First-principles data

PET-OMAD-S (machine-learned potential) predicts that Ag7Cu3 in P4mm has an atomic volume of 15.0 Å³ per atom.
DFT (PBEsol) predicts that ZrPt$_4$Hg$_2$Au$_2$ in Imm2 has an atomic volume of 17.0 Å³ per atom.
r²SCAN+D3(BJ) gives ordered Zr$_{1.5}$Ti$_{0.5}$MoN$_3$ in C2/m an atomic volume of 11.2 Å³ per atom.
r2SCAN meta-GGA predicts that Ag$_2$HgGeS$_2$Te$_2$ in Fmm2 has an atomic volume of 27.7 Å³ per atom.
PET-OMat-S (machine-learned potential) gives B2 CaCd in Pm-3m an atomic volume of 28.6 Å³ per atom.
PET-OMat-S (machine-learned potential) gives Pt2Ni8Ga in C2/m an atomic volume of 12.0 Å³ per atom.
MS0 gives LaThPt$_4$Si$_4$ in Cmmm (remark: doubtful: it relaxed to a cell whose proportions differ from the given one's by over 8%) an atomic volume of 17.7 Å³ per atom.
SevenNet-l3i5 (machine-learned potential) gives Co$_4$Pd$_3$Mn$_2$ in C2/m an atomic volume of 13.1 Å³ per atom.